r²SCAN gives Liᵢ in monoclinic hafnium oxide (spin magnetic moments of 0 and 1 μB in charge states +1 and 0, respectively) (remark: one charge is never the lowest (negative U); the host also self-traps holes; such values missed their lab check) a PL FWHM (0 K, hole capture, initial charge 0) of 0.52 eV.

HISS predicts that the C(Si)–Va(Si) complex in silicon (Si) (spin magnetic moments of 1 and 0 μB in charge states -1 and -2, respectively) (remark: the spin is unsure; such values missed their lab check) has a PL FWHM (0 K, hole capture, initial charge -2) of 0.10 eV.

HSE06 gives Y on Si's site in β-Si3N4 (P63/m) (net spin 1 μB at charge -2 and 0 μB at charge -3, in a metastable form at charge -2) (remark: one charge is never the lowest (negative U); such values missed their lab check) a PL FWHM (0 K, hole capture, initial charge -3) of 0.60 eV.

HSE06 gives the Ge(Ga)–Hᵢ complex in gallium nitride (GaN) (total spin moment of 1 μB in the +1 charge state and 0 μB in the 0 charge state, with a metastable structure in the 0 charge state) (remark: one charge is never the lowest (negative U); the pair isn't bound at some charges; such values missed their lab check) a PL FWHM (0 K, hole capture, initial charge 0) of 0.45 eV.

DD-r2SCAN gives F(C) in 4H-silicon carbide (at the k site of the C sublattice, magnetization 0 μB (charge state +3) and 1 μB (charge state +2), metastable geometry in charge state +3) (remark: one charge is never the lowest (negative U); such values missed their lab check) a luminescence band width at 0 K for capture of an electron by the defect with charge +3 of 0.28 eV.